DFT results

crystal & symmetry & system & method & remark & result \\
\hline
gas-phase reaction HfCl(NH2)3 → Hf(NH2)3 + Cl & - & - & a collision-limit estimate on r²SCAN-D4//PBE0-D3(BJ) & not checked against measurements & upper limit of log10 k∞ (k∞ in s⁻¹) at 200 °C -41.3; upper limit of log10 k∞ (k∞ in s⁻¹) at 300 °C -31.2; upper limit of log10 k∞ (k∞ in s⁻¹) at 400 °C -24.1 \\
intermediate in the aqueous cleavage of the Si-O bond of SiH3-OH by H3PO4 & - & 3 further explicit waters, etchant at 1 mol/L, associative path; at this point: adduct & ωB97M-V/SMD//B3LYP-D4 & - & Si-O Wiberg bond order (bond to the leaving group) 0.22; IAO charge on the central Si atom 0.98 e; IAO-derived partial atomic charge on the O being displaced -0.74 e \\
a-InGaZnO (In:Ga:Zn = 1:1:4) & - & O atom (bonded to 1 Ga and 3 Zn at 1.85 to 2.02 Å), defect-free, quenched sample 1 & r²SCAN & such values missed their lab check; a learned potential made the glass & ¹⁷O quadrupolar coupling constant C_Q 2.90 MHz; asymmetry parameter of the nuclear quadrupole interaction 0.33 \\
CeCo4B4-type YRh$_{4}$B$_{4}$ & - & r2SCAN structure & PBEsol + Boltzmann transport with a constant mean free path & not checked against measurements & transverse Lorentz-force magnetoresistance Δρ/ρ (mean over three axes, B × MFP = 100 T nm) 2.2 %; transverse Lorentz-force magnetoresistance Δρ/ρ (mean over three axes, B × MFP = 1000 T nm) 42 %; orbital magnetoresistance with field parallel to current (average of three axes, B times mean free path = 100 T nm) 1.1 %; orbital magnetoresistance with field parallel to current (average of three axes, B times mean free path = 1000 T nm) 16 % \\
fluorine substituting for oxygen in amorphous indium gallium zinc oxide (In:Ga:Zn = 2:1:3) & - & at an O site originally bonded to Zn at 1.98 Å, Zn at 2.08 Å, In at 2.17 Å, In at 2.22 Å & HSE & a learned potential made the glass; not checked against measurements; one site in one model & reaction energy E$_{r}$ for occupying the vacant O site from ½F$_{2}$ (charge state going from 0 to +1, electron chemical potential at the CBM, negative if downhill) -5.01 eV; reaction energy E$_{r}$ for occupying the vacant O site from ½F$_{2}$ (charge state going from +2 to +1, electron chemical potential at the CBM, negative if downhill) -4.68 eV \\
dissociative ionization of gaseous RhCl2(NH2) to RhCl2⁺ + NH2 + 2e⁻ by electron impact & - & - & ωB97M-V//ωB97X-D3(BJ) & not checked against measurements; a ground state's spin is unsure & minimum energy thermochemically required for the reaction at 0 K 12.30 eV \\
amorphous Al2O3 with 7.2 OH per nm² & - & reaction O-H* + PCl3 → O-PCl2* + HCl, 1.11 nm² cell, gas at 10 Pa & transition-state theory on HSE06-D3(BJ)//r²SCAN+rVV10 & r2SCAN+rVV10 missed its lab check on sticking probabilities; a lower path may exist; includes a surface proton's move; one patch of a glass that a learned potential made; other bonds change too; the slab has a lower form & Arrhenius E$_{a}$ of the reaction from the adsorbed state at 250 °C 0.86 eV; log10 of the first-order rate constant for reaction of the adsorbed species, in s⁻¹, at 250 °C 3.7 \\
RhSi & Pnma & (101) surface, outer planes as cut: Si/Si/Rh2/Rh2 at depths of 0.0/0.5/0.7/2.4 Å, axes: 5.6 × 3.1 × 6.4 Å & optB88-vdW//rev-vdW-DF2 & not checked against measurements & work function Φ 5.16 eV \\
otherwise clean GaAs(001) with the β2(2×4) reconstruction & - & reaction Cl* + H* → HCl(g) (recombinative desorption) at a threefold atom at the trench's edge and the dimer atom that it bears (Ga-Cl and As-H), 2.55 nm² cell & RPBE//r²SCAN+rVV10 & r2SCAN+rVV10 missed its lab check on barriers & energy barrier 1.12 eV; reverse barrier from the adsorbed products 0.25 eV; overall energy barrier including desorption (largest rise from any state to a later one) 1.12 eV \\
amorphous Ga-Zn mixed oxide with a molar Ga-to-Zn ratio of 2:1 & - & O atom (bonded to 2 Ga and 2 Zn; 3.84 Å from the defect) at an O vacancy holding two H (charge +2; as one H on metal and a hydroxyl; the missing O was bonded to 3 Ga; nearest metals Ga at 1.6 Å, Ga at 2.0 Å, Ga at 2.3 Å, Zn at 3.1 Å and Ga at 3.2 Å) & HSE06 on r²SCAN geometries & such values missed their lab check; a learned potential made the glass & ¹⁷O quadrupolar coupling constant C_Q -2.46 MHz \\
Mo(110) with 0.9 F per nm² on its terrace & - & etch step *MoF4 + *F → MoF5(g) (the Mo is an adatom, and takes F from the terrace), 1.12 nm² cell & transition-state theory on rev-vdW-DF2//r²SCAN+rVV10 & not checked against measurements; the products lie above the transition state & log10 of the rate coefficient for barrier crossing in s⁻¹ at 25 °C -4.2; log10 of the rate coefficient for barrier crossing in s⁻¹ at 250 °C 2.9; log10 of the rate coefficient for barrier crossing in s⁻¹ at 600 °C 6.6 \\
gas-phase unimolecular decomposition of the CH$_{2}$F cation to CHF + H⁺ & - & - & ωB97M-V//ωB97X-D3(BJ) & not checked against measurements & dissociation energy at 0 K 8.49 eV \\
gaseous GaH(NiPr2) & - & name: (diisopropylamido)hydridogallium & ωB97M-V//ωB97X-D3(BJ) & not checked against measurements & AEA 1.41 eV \\
chlorine substituting for oxygen in amorphous indium gallium zinc oxide (In:Ga:Zn = 2:3:1) & - & at an O site originally bonded to Ga at 1.88 Å, Ga at 2.02 Å, Zn at 2.12 Å, In at 2.22 Å & r²SCAN & a learned potential made the glass; not checked against measurements; one site in one model; in a larger cell the conduction band may take its electrons & transition level ε(+/-) measured down from the CBM -0.73 eV \\
cubic AlAs & - & Ta dopant on an Al site, neutral, 2 unpaired electrons, 1e20 defects/cm³, 300 K, relaxation-time approximation & HSE06 (partly with r²SCAN force constants) + T-matrix and Boltzmann transport & the same calculation in r2SCAN missed its lab check; leaves out scattering by the defect's spin or reorientation & ν at 50% cumulative κ$_{L}$ 2.7 THz; Λ$_{ph}$ at 50% cumulative κ$_{ph}$ 100 nm \\
gas-phase dissociative ionization e⁻ + AlCl(NMe2)2 → AlCl(NMe2)⁺ + NMe2 + 2 e⁻ & - & - & r²SCAN-D4//ωB97X-D3(BJ) & not checked against measurements & minimum energy thermochemically required for the reaction at 0 K 10.81 eV \\
a fault with a vector of about [0.56 -0.63 0.5], which began as the Al-rich antiphase boundary on (2 1 0) with displacement vector 1/2[1 -1 1] in CsCl-type NiAl & - & - & GGA-PBEsol & not checked against measurements; it slid to another displacement vector as it relaxed & anti-phase boundary energy with μ_Al set to that of elemental aluminum 0.433 J/m² \\
Si0.5Ge0.5(100)-(2×1), with one H on each dimer atom & - & surface Si atom (bonded to H, Si and Ge, and to Si of the adsorbate; 0.1 Å above the adsorbate-free surface's top heavy atom) beside reacted SiH2 (inserted into a surface Ge-Si bond), coverage 0.82 per nm² & PBEsol ΔSCF on r²SCAN+rVV10 geometries & its lab check passed, but had no case like this; one random arrangement of the alloy; other products may be lower & silicon 2p3/2 ionisation energy referred to the adsorbate-free surface's vacuum level after calibration against a single measured line 104.22 eV; ΔE$_{B}$(Si 2p3/2) relative to the substrate line 0.14 eV \\
a-InGaZnO (In:Ga:Zn = 2:2:1) & - & In atom (bonded to 5 O; 3.58 Å from the defect) at interstitial H (charge -1; as a hydroxyl; nearest metals In at 2.5 Å, Zn at 2.5 Å, In at 2.9 Å, Zn at 3.0 Å and In at 3.2 Å) & LAK on r²SCAN geometries & such values missed their lab check, which had only other elements; a learned potential made the glass; metals trap two of the electrons, and in HSE06 such forms are almost never as stable as charge +1; includes a lasting rearrangement of the glass & ¹¹⁵In NQCC (C_Q) 204 MHz \\
NH adsorbate on CoSi$_{2}$(111), Si-terminated & - & - & rev-vdW-DF2 & this method missed its lab check & reaction energy of formation from gaseous NH$_{3}$ and gaseous H$_{2}$ 0.29 eV \\
the reaction Ti(CH2)* → Ti* + CH2* on Si-terminated C54-TiSi2(111) & - & - & r²SCAN+rVV10//rev-vdW-DF2 & the same calculation in rev-vdW-DF2 missed its lab check; the saddle has no imaginary mode on a rigid slab & activation energy (E$_{a}$) relative to the adsorbed reactant state 0.85 eV \\
the gas-phase dissociation RuCl(OH) → RuCl + OH & - & - & r²SCAN-D4//ωB97X-D3(BJ) & not checked against measurements & energy required to break the bond at T = 0 K 3.97 eV \\
sinoite (Si$_{2}$N$_{2}$O) & - & N on the O site next to a missing O atom, charge 0, spin 1/2, about Cs symmetry, nucleus: Si with 1 O at 1.63 Å and 3 N at 1.72 Å, 4.16 Å from the atom with the most spin, mean of 2 alike & HSE & - & atomic spin population (Voronoi partitioning) 0.004 electrons; l = 0 projected spin population in the atom's PAW sphere 0.001 electrons; net p-electron spin within the atom's projector augmented-wave sphere 0.001 electrons; d-orbital spin population in the atom's PAW sphere 0.001 electrons \\
isolated potassium atom on a free-standing hexagonal BN monolayer with a quadruple vacancy, formed by removing one N atom and the three atoms bonded to it & - & - & HSE06+rVV10 on r²SCAN+rVV10 geometries & the same calculation in r2SCAN+rVV10 missed its lab check & binding energy at the global-minimum site with respect to the free atom, positive if bound 4.16 eV; energy at the penetration transition state, referenced to the free atom -3.73 eV; energy at the most stable site relative to an adatom on the pristine sheet -3.97 eV; saddle-point energy for permeation through the sheet, relative to an adatom on the pristine sheet -3.54 eV \\
otherwise H-covered 4H-SiC(0001) & - & reaction C2H2(g) → C2H2* (addition to dangling bonds; one C atom bonds to the bare site) at a bare Si atom, a neighbouring Si bears H, 0.98 nm² cell & ωB97M-V//r²SCAN+rVV10 with a CCSD(T) cluster correction & not checked against measurements & energy of adsorption before reaction, with negative values for bound states -0.18 eV; reaction energy from separated reactants to product -1.19 eV \\
a-InGaZnO (In:Ga:Zn = 2:1:2) & - & O atom (bonded to 2 In and 2 Zn; 2.99 Å from the defect) at an O vacancy holding one H (charge +1; as H on metal; the missing O was bonded to 1 In, 1 Ga and 1 Zn; nearest metals Ga at 1.6 Å, Zn at 2.0 Å, In at 2.4 Å, Zn at 3.5 Å and Zn at 3.7 Å) & r²SCAN & such values missed their lab check; a learned potential made the glass & ¹⁷O quadrupolar coupling constant C_Q -3.21 MHz; asymmetry parameter of the nuclear quadrupole interaction 0.28 \\
aqueous-phase deprotonation step [Mo(OH)$_{4}$(H$_{2}$O)$_{2}$] → [Mo(OH)$_{5}$(H$_{2}$O)]⁻ + H⁺ & - & - & r²SCAN-D4/SMD//B3LYP-D4 with 12 explicit outer waters & the same calculation in ωB97M-V/SMD missed its lab check; the method's mean absolute error on like measurements is 2.6 log units & acid dissociation constant (pKa) at 25 °C 6.5 \\
hexagonal LaRu$_{3}$Si$_{2}$ & P6/mmm & r2SCAN structure & r²SCAN & - & areal ballistic conductance for transport normal to the (0001) plane 0.287 ×10¹⁵ S/m²; areal ballistic conductance for transport normal to the (10-10) plane 0.159 ×10¹⁵ S/m²; areal ballistic conductance for transport normal to the (11-20) plane 0.157 ×10¹⁵ S/m²; areal ballistic conductance for transport normal to the (10-11) plane 0.273 ×10¹⁵ S/m² \\
second transition state in the aqueous cleavage of the Si-O bond of Si(CH2SiH3)(OH)2-OSiH3 (a cluster model of a low-k film or a silane's monolayer) by OH⁻ & - & 3 further explicit waters, etchant at 1 mol/L, associative path; at this point: Si-O breaks & B3LYP-D4/C-PCM & - & length of the Si–O bond to the leaving group 2.287 Å; imaginary-mode frequency ν$_{i}$ (magnitude) 174 1/cm \\
amorphous In-Ga mixed oxide with a molar In-to-Ga ratio of 1:5 & - & O atom (bonded to 1 In and 3 Ga; 3.97 Å from the defect) at an O vacancy holding one H (charge -1; as H on metal; the missing O was bonded to 3 Ga; nearest metals Ga at 1.9 Å, Ga at 2.0 Å, Ga at 2.6 Å, Ga at 3.2 Å and Ga at 3.4 Å) & r²SCAN & not checked against measurements; a learned potential made the glass; metals trap two of the electrons, and in HSE06 such forms are almost never as stable as charge +1; without the cell's charged background, about 0.2 eV higher per unit of positive charge; with the core hole its sign may differ & initial-state O 1s core-level binding energy shift relative to the O average in the defect-free film 0.43 eV; ΔE$_{B}$(O 1s, initial state) with respect to the same site in the defect-free cell 0.04 eV \\
the gas-phase reaction MoOBr4 → MoBr4 + O & - & - & a collision-limit estimate on PBE0-D3(BJ) with Lindemann falloff & not checked against measurements & log10 of the upper limit to the rate constant in s⁻¹ at 300 °C in 100 Pa of N$_{2}$ -21.7 \\
decomposition of surface-bound CH$_{3}$OH to surface-bound CH$_{2}$OH and hydrogen adatom on Pt(111) & - & - & optB88-vdW//rev-vdW-DF2 & not checked against measurements & reaction energy with each species adsorbed separately -0.17 eV \\